First-principles data

Within BEEF-vdW, PbCdSn2Se4 (P2/m) (+1.6% biaxial strain in the (001) plane) is found to have a mean atomic volume of 28.7 Å3/atom. Within BLYP, SrLa2O2F4 (I4/mmm) is found to have a mean atomic volume of 15.8 Å3/atom. orthorhombic AuPtIrZr (Pmmm, #47) was studied in HSE06, where its calculated band gap equals 0.00 eV. CuPt-ordered InGaP2 (R3m) was studied in r2SCANh, where its calculated band gap equals 1.59 eV. Experimentally, it has a band gap of 1.8 eV (CuPt-ordered, 298 K, spontaneously ordered sample, approximate value). RbIn2 (Imma) (on the lattice of CsIn2) was studied in r2SCAN, where its density of states within about 0.2 eV of the Fermi energy equals 0.679 states/eV per atom. Within MACE-MPA-0 (machine-learned potential), MgAl4 (I4/m) is found to have a minimum optical phonon frequency ω_min at the Γ point (imaginary modes negative) of 167.4 1/cm. AuZn4 (Immm) (on the lattice of AuAg4) was studied in HISS, where its density of states within about 0.2 eV of the Fermi energy equals 0.288 states/eV per atom. InAlO3 (Pm-3m) was studied in r2SCAN, where its calculated band gap equals 0.00 eV.